TiPdP (space group Pnma)
functional: HSE06
calculated energy band gap: 0.00 eV